Calculated properties

When Ruddlesden-Popper strontium orthostannate (I4/mmm) (biaxially strained by +1% in the (001) plane, cell otherwise fixed) is calculated with PBEsol, the mean distance to the nearest neighbour is 2.151 Å, the shortest distance from Sr to its first shell of neighbours is 2.389 Å and the longest distance from Sr to its first shell of neighbours is 2.389 Å.

We ran r²SCAN on NbWS3Se (P3m1) (remark: doubtful: it includes the strain energy of another functional's geometry) and found that its formation energy is -0.99 eV/atom.

When BiRuO₃ (R3c) is calculated with PBEsol, the density of states within about 0.2 eV of the Fermi level is 0.617 states/eV per atom, the shear modulus (Hill average) is 62.63 GPa, the Young's modulus (Hill average) is 169.0 GPa, the elastic constant C11 is 304.7 GPa, the elastic constant C12 is 214.6 GPa and the elastic constant C13 is 123.9 GPa.

We ran HSEsol on rutile TiO2 (P42/mnm) (+2.4% uniaxial strain along [001]) and found that its calculated smallest direct gap is 3.217 eV. Experiment gives unstrained TiO2 (rutile, P42/mnm) a smallest direct gap of 3.2 eV.

We ran PBEsol on SnGeO₄ (Cmmm) and found that its calculated band gap is 0.96 eV.

When ZrSnSe₄ (P3̄m1) ((0001)-plane biaxial strain: -2.4%) is calculated with PBE+D3(BJ), the lattice constant a is 3.692 Å, the lattice constant c is 24.47 Å, the density is 6.047 g/cm³, the mean distance to the nearest neighbour is 2.682 Å, the shortest distance from Se to its first shell of neighbours is 2.675 Å and the longest distance from Se to its first shell of neighbours is 2.688 Å.

When Ca₂Br₃Cl (Pm) (+1.2% [001] uniaxial strain) is calculated with r²SCAN, the electron effective mass is 0.78 m_e.

When VNbS₄ (Cmmm) is calculated with PBE (remark: doubtful: it includes the strain energy of another functional's geometry), the formation energy is -0.77 eV/atom.